Calculated properties

We ran r2SCAN+D3(BJ)-ATM on Ca2ZrO4 (Pbam) and found that its electron effective mass m* is 0.96 m_0. When KHg2AlS4 (I222) is calculated with DFT-LDA, the electron effective mass m* is 0.27 m_0. When a 2D slab of Li2TeCl6 (P-31m) (number of layers: 2) is calculated with HSE06+D3, the electron effective mass m* is 0.99 m_0. We ran DFT-LDA on BaSr3Sb2O (I4mm) and found that its electron effective mass m* is 0.15 m_0. When Cd2Mg3HgZn2S8 (C2) is calculated with r²SCAN, the electron effective mass m* is 0.21 m_0. When Fr3KBr2Cl2 (Cmmm) is calculated with GGA-PBEsol, the electron effective mass m* is 0.35 m_0. We ran GGA-PBEsol on PbAl2TiO6 (C2/c) and found that its electron effective mass m* is 1.84 m_0. We ran r2SCAN+D3(BJ)-ATM on Li4IrO4 (I4/m) (remark: not the ground state; doubtful) and found that its electron effective mass m* is 4.37 m_0. We ran r²SCAN on In4AlP3Sb2 (Imm2) and found that its electron effective mass m* is 0.07 m_0. We ran r2SCAN+rVV10 on BaSrCuAsO (Pm) and found that its electron effective mass m* is 0.98 m_0. When BaTaSbO6 (P312) is calculated with GGA-PBEsol, the electron effective mass m* is 0.56 m_0. We ran r²SCAN on Cs4CuAgNb2S8 (F222) and found that its electron effective mass m* is 3.39 m_0. We ran r2SCAN+D3(BJ) on Cd4HgSe5 (I-4m2) and found that its electron effective mass m* is 0.06 m_0. When Rb3K2CuP2 (R-3m) is calculated with GGA-PBEsol, the electron effective mass m* is 0.23 m_0. We ran GGA-PBEsol on YBi3Mo4N12 (C2) and found that its electron effective mass m* is 1.16 m_0. We ran r2SCAN+D3(BJ)-ATM on In5GaNP4As (R3) and found that its electron effective mass m* is 0.06 m_0.